Ag3GaAl2 in Pmmn, orthorhombic by optB86b-vdW (remark: doubtful: it includes the strain energy of another functional's geometry) -> formation energy -0.06 eV/atom
GaAl4AsSb4 in R3m, rhombohedral by r2SCAN+D3(BJ) (remark: doubtful: it includes the strain energy of another functional's geometry) -> formation energy -0.24 eV/atom
Cu2TaNb3Sb6 in Fmm2, orthorhombic by mBEEF -> formation energy -0.22 eV/atom
Sc4Pd2AuIn in R-3m, rhombohedral by MACE-MPA-0 (machine-learned potential) -> formation energy -0.74 eV/atom
LiO in Pnma, orthorhombic by DFT-LDA (remark: doubtful: it includes the strain energy of another functional's geometry) -> formation energy -1.64 eV/atom; vs experiment: Li2O2 (P63/mmc): formation enthalpy = -636 kJ/mol (298 K)
Cu8Sb in I4/mmm by hybrid DFT (HSE06) (remark: doubtful: it includes the strain energy of another functional's geometry) -> formation energy 0.02 eV/atom
Ag7Au2Cu6 in R3, rhombohedral by PET-MAD-S 1.6 (machine-learned potential) -> formation energy 0.18 eV/atom
MgCd3SeSTe2 in Cm by TM -> formation energy -0.61 eV/atom